formula & case & method & remark & electron barrier height for polarization directed away from the interface [eV] & Schottky barrier for electrons Φ$_{Bn}$ (P toward the contact) [eV] & φ$_{Bp}$ at the interface where P points from the electrode into the film [eV] & hole Schottky barrier height with polarization pointing toward the interface [eV] \\
\hline
shorted thin-film capacitor of wurtzite-structured Zn$_{0.67}$Mg$_{0.33}$O(0001) with N-terminated ZrN(111) as top and bottom electrodes & 8 cation planes thick, ordered alloy with zigzag chains of the rarer cation, rock-salt ZrN strained to fit the film, abrupt single-domain model & LDA on r²SCAN+rVV10 geometries & the same calculation in HSE06 missed its lab check; an electrode reconstructed; a band edge is near the Fermi level in r2SCAN+rVV10, so carriers may spill into the film & 0.56 & -0.01 & 1.11 & 1.69 \\
a shorted capacitor of tetragonal (P4mm) BaTiO3 (001) on SrO-ended SrRuO3(001) and under Ag(001) & 17 cation planes thick, ending in TiO2, cubic perovskite SrRuO3 and fcc Ag strained to fit the film, abrupt single-domain model, polarized away from the top interface & spin-polarized r²SCAN+rVV10 on geometries relaxed without spin & the same calculation in HSE06 missed its lab check; sensitive to spin; carriers spilled into the film in r2SCAN+rVV10, so barriers and fields reflect a pinned band edge, not the interface & -0.03 & 0.03 & 2.26 & 2.20 \\